Within DD-r²SCANH with spin-orbit coupling, Zn2SiTe4 in I-42m is found to have an offset of the lowest direct gap above the band gap computed with DD-r²SCANH of 0.57 eV.

Within DD-r²SCANH with spin-orbit coupling, AgHg2GaS4 in I-4 is found to have an offset of the lowest direct gap above the band gap computed with DD-r²SCANH of 0.00 eV.

Within DD-r²SCANH with spin-orbit coupling, gurimite (barium orthovanadate) is found to have an offset of the lowest direct gap above the band gap computed with DD-r²SCANH of 0.18 eV.

Within DD-r²SCANH with spin-orbit coupling, orthorhombic germanium selenide is found to have an offset of the lowest direct gap above the band gap computed with DD-r²SCANH of 0.00 eV.